First-principles data

| formula | symmetry | case | functional | remark | result |
|---|---|---|---|---|---|
| Ca2LaAlN | P4/mmm | - | HISS | - | calculated energy gap 0.00 eV |
| Ca2RuZn3 | R-3m | - | HSE06 hybrid DFT | - | formation energy -0.22 eV per atom |
| CsNa2LaCl6 | R3 | - | DFT-LDA | doubtful | me* 6.16 m_e |
| B3 MgSe | - | -0.75% isotropic strain within the (110) plane | MS1 | - | volume 26.3 Å3/atom |
| GeS2 | I-42d | - | DFT (PBEsol) | without LO-TO splitting | top zone-centre optical mode 396 cm⁻¹ |
| Sr2OsRuFe2Si4 | C222 | - | MACE-MPA-0 (machine-learned potential) | not the ground state | lowest optical phonon frequency at Γ (imaginary shown as negative) 87.29 cm⁻¹ |
| β-Co2As2O7 | C2/m | - | DFT (PBEsol) | doubtful: it relaxed to a cell whose proportions differ from the given one's by over 8% | lowest optical phonon frequency at Γ (imaginary shown as negative) -78.71 cm⁻¹ |
| Ta4V2N3 | C2/m | - | PET-OMat-S (machine-learned potential) | - | volume 12.6 Å3/atom |
| TiVMoCu | F-43m | - | HSE06 hybrid DFT | doubtful: it includes the strain energy of another functional's geometry | formation energy 0.06 eV per atom |
| SrSiO3 | Pm-3m | - | DFT (PBEsol) | without LO-TO splitting | top zone-centre optical mode 623 cm⁻¹ |
| cubic GaSb | - | +1.2% isotropic strain within the (111) plane | r2SCAN meta-GGA | - | volume 29.4 Å3/atom |
| YGaO2Se | P4mm | - | DFT-LDA | doubtful | reciprocal of the direction-averaged inverse hole effective mass 0.581 m_e |
| Al4NSb3 | I-42m | +1.5% uniaxial strain along [110] | r2SCAN+SOC | - | strain energy per atom 1.698 meV atom⁻¹; uniaxial tensile stress (negative in compression) 1.564 GPa |
| TaB | Cmcm | +0.75% uniaxial strain along [001] | CHGNet 0.3.0 (machine-learned potential) | without LO-TO splitting | top zone-centre optical mode 350 cm⁻¹ |
| InAlSn2 | P4/mmm | - | HSE06 hybrid DFT | doubtful: it relaxed to a cell whose proportions differ from the given one's by over 8% | formation energy 0.13 eV per atom |
| InB3N4 | P-43m | - | TASK | - | me* 0.81 m_e |
| NbCoGe | F-43m | - | DFT-LDA | - | average ε∞ 22.22; polarization-averaged long-wavelength refractive index 4.714; optical birefringence (extraordinary minus ordinary) 0.000 |
| TlHgFCl2 | P21/m | - | rVV10 | - | volume 25.3 Å3/atom |
| SrIn2PbCl6 | R3 | - | DFT (PBEsol) | - | unit-cell parameter a 7.709 Å; unit cell dimension c 18.99 Å; density 3.756 g cm⁻³; mean nearest-neighbour (NN) spacing 2.906 Å |
| RhPdZnGa | F-43m | - | DFT (PBEsol) | - | volume 13.5 Å3/atom |
| K4Be4AsP3 | Imm2 | - | DFT (PBEsol) | - | volume 20.8 Å3/atom |
| CsRbZn2Sb2 | P-3m1 | same cell size and shape as CsRbZn2As2 | HSE06 hybrid DFT | - | calculated energy gap 0.61 eV |
| VRh7 | Fm-3m | - | DFT-LDA | - | calculated energy gap 0.00 eV |
| NbGaBr6 | R-3 | - | LDA (VWN) | - | calculated minimum vertical band gap 0.817 eV |